When Co3Sn3As4 in Pbca is calculated with r2SCAN+rVV10, the calculated density is 7.83 g/cm³, the energy above the lowest-energy combination of other phases is 58 meV/atom, the energy of cohesion is 3.89 eV/atom and the total density of states (TDOS) at EF is 0.33 per eV per atom.
When tetragonal Cu2SiO4 in I-42m is calculated with r2SCAN+U, the calculated density is 4.52 g/cm³ and the energy above the lowest-energy combination of other phases is 96 meV/atom.
When orthorhombic V2CrNi in Ama2 is calculated with r²SCAN, the calculated density is 7.14 g/cm³, the energy of cohesion is 4.44 eV/atom and the total density of states (TDOS) at EF is 0.791 per eV per atom.
When trigonal Mn2VF6 in P-31m is calculated with r2SCAN+U, the calculated density is 4.02 g/cm³ and the energy above the lowest-energy combination of other phases is 38 meV/atom.
We ran r2SCAN+rVV10 on Al2HfS5 in R3m and found that its calculated density is 3.93 g/cm³, its energy above the lowest-energy combination of other phases is 24 meV/atom and its energy of cohesion is 5.14 eV/atom.
We ran r2SCAN+rVV10 on triclinic YCoGaTe5 in P1 and found that its calculated density is 5.87 g/cm³, its energy above the lowest-energy combination of other phases is 75 meV/atom, its energy of cohesion is 3.75 eV/atom and its total density of states (TDOS) at EF is 0.22 per eV per atom.
We ran r2SCAN+U on monoclinic Cu3MgSi4O12 in P2_1/m and found that its calculated density is 3.68 g/cm³.
We ran r²SCAN on triclinic Zr2N in P-1 (spin-restricted) and found that its calculated density is 6.73 g/cm³, its energy of cohesion is 6.72 eV/atom and its total density of states (TDOS) at EF is 0.537 per eV per atom.
Experiment gives NaBeSb (Ni2In type, P63/mmc) a density of 3.71 g/cm³ (directly measured density). When tetragonal NaBeSb in P4/nmm is calculated with r²SCAN, the calculated density is 3.99 g/cm³ and the energy of cohesion is 2.73 eV/atom.
When trigonal MgHfAl in P3 is calculated with r²SCAN, the calculated density is 6.51 g/cm³, the energy above the lowest-energy combination of other phases is 41 meV/atom, the energy of cohesion is 4.16 eV/atom and the total density of states (TDOS) at EF is 0.43 per eV per atom.
We ran r²SCAN on hexagonal ZrMoN2 in P6_3/mmc and found that its calculated density is 8.20 g/cm³, its energy above the lowest-energy combination of other phases is 343 meV/atom, its energy of cohesion is 6.16 eV/atom and its total density of states (TDOS) at EF is 0.26 per eV per atom.
We ran r²SCAN on η-Nb3Fe3N and found that its calculated density is 8.16 g/cm³, its energy above the lowest-energy combination of other phases is -16 meV/atom, its energy of cohesion is 5.92 eV/atom and its total density of states (TDOS) at EF is 0.43 per eV per atom.
We ran r2SCAN+rVV10 on triclinic AgGaSnO2 in P1 and found that its calculated density is 7.56 g/cm³ and its energy above the lowest-energy combination of other phases is 61 meV/atom.
We ran r²SCAN on rhombohedral NaSbBrF3 in R32 and found that its calculated density is 3.69 g/cm³, its energy above the lowest-energy combination of other phases is 64 meV/atom and its energy of cohesion is 3.48 eV/atom.
When triclinic LiCrHP2O7 in P-1 is calculated with r2SCAN+U, the calculated density is 2.94 g/cm³ and the energy above the lowest-energy combination of other phases is 74 meV/atom.
When monoclinic Mg2VSe4F in Pm is calculated with r2SCAN+rVV10, the calculated density is 4.68 g/cm³, the energy above the lowest-energy combination of other phases is 108 meV/atom and the total density of states (TDOS) at EF is 0.16 per eV per atom.
We ran r²SCAN on AuAl5Si4 in P-4m2 and found that its calculated density is 3.78 g/cm³, its energy above the lowest-energy combination of other phases is 172 meV/atom, its energy of cohesion is 3.98 eV/atom and its total density of states (TDOS) at EF is 0.19 per eV per atom.
When La2NbAg in P-1 is calculated with r²SCAN, the calculated density is 7.05 g/cm³, the energy above the lowest-energy combination of other phases is 45 meV/atom, the energy of cohesion is 4.38 eV/atom and the total density of states (TDOS) at EF is 1.02 per eV per atom.
We ran r2SCAN+rVV10 on trigonal MgSb2SiTe6 in P3 (spin-restricted) and found that its calculated density is 5.54 g/cm³, its energy of cohesion is 2.99 eV/atom and its total density of states (TDOS) at EF is 0.219 per eV per atom.
We ran r²SCAN on Nb4Ge3 in Pbam and found that its calculated density is 8.41 g/cm³, its energy above the lowest-energy combination of other phases is 21 meV/atom, its energy of cohesion is 5.83 eV/atom and its total density of states (TDOS) at EF is 0.38 per eV per atom.
We ran GGA-PBEsol on monoclinic Sr7Nb5O18 in P2_1/c and found that its calculated density is 5.63 g/cm³, its energy above the lowest-energy combination of other phases is 31 meV/atom and its total density of states (TDOS) at EF is 0.21 per eV per atom.
When monoclinic NaWSi2 in C2/m is calculated with r²SCAN, the calculated density is 5.61 g/cm³, the energy above the lowest-energy combination of other phases is 39 meV/atom, the energy of cohesion is 4.79 eV/atom and the total density of states (TDOS) at EF is 0.18 per eV per atom.
We ran r²SCAN on tetragonal HfN2 in I4/mcm and found that its calculated density is 11.74 g/cm³, its energy above the lowest-energy combination of other phases is 495 meV/atom, its energy of cohesion is 6.28 eV/atom and its total density of states (TDOS) at EF is 0.11 per eV per atom.
When monoclinic CrTiF8 in P2_1 is calculated with r2SCAN+U+rVV10, the calculated density is 3.53 g/cm³ and the energy above the lowest-energy combination of other phases is -2 meV/atom.
We ran r2SCAN+rVV10 on orthorhombic La4NiSb5 in Cmcm and found that its calculated density is 6.45 g/cm³, its energy above the lowest-energy combination of other phases is 55 meV/atom, its energy of cohesion is 4.80 eV/atom and its total density of states (TDOS) at EF is 0.21 per eV per atom.
When triclinic MgTi3O4N2 in P1 is calculated with r²SCAN, the calculated density is 4.17 g/cm³, the energy above the lowest-energy combination of other phases is 88 meV/atom and the energy of cohesion is 6.30 eV/atom.
When monoclinic Ta3SiBi2 in C2 is calculated with r2SCAN+rVV10, the calculated density is 11.90 g/cm³, the energy above the lowest-energy combination of other phases is 102 meV/atom, the energy of cohesion is 6.05 eV/atom and the total density of states (TDOS) at EF is 0.54 per eV per atom.
We ran r2SCAN+rVV10 on orthorhombic LaSi3As5 in Pnma and found that its calculated density is 4.70 g/cm³, its energy above the lowest-energy combination of other phases is 44 meV/atom and its energy of cohesion is 4.23 eV/atom.
When orthorhombic Tl2MoO6 in Pbcn is calculated with r²SCAN, the calculated density is 8.20 g/cm³ and the energy of cohesion is 4.34 eV/atom.
When CaCuVOF6 in Ima2 is calculated with r²SCAN, the calculated density is 3.31 g/cm³, the energy above the lowest-energy combination of other phases is 76 meV/atom, the energy of cohesion is 4.85 eV/atom and the total density of states (TDOS) at EF is 0.13 per eV per atom.
When monoclinic Ga3TiO6 in Cm is calculated with r2SCAN+U, the calculated density is 5.52 g/cm³ and the energy above the lowest-energy combination of other phases is 100 meV/atom.
When monoclinic InAlNbSe5 in C2 is calculated with r2SCAN+rVV10, the calculated density is 5.05 g/cm³, the energy above the lowest-energy combination of other phases is 34 meV/atom and the energy of cohesion is 4.21 eV/atom.